DFT results

Within DFT-HSE06, substitutional Mn on the Ga site neighboring substitutional Be on the Ga site (Mn_Ga–Be_Ga) in GaN (charge +1, spin 1, about Cs symmetry, nucleus: Ga with 4 N at 1.92 to 2.04 Å, 3.19 Å from the atom with the most spin, mean of 2 alike) (remark: the isotropic part lacks core polarization) is found to have a principal ⁶⁹Ga hyperfine value (smallest in size) of 26.4 MHz, a principal ⁶⁹Ga hyperfine value (middle in size) of 26.6 MHz and a principal ⁶⁹Ga hyperfine value (largest in size) of 33.4 MHz.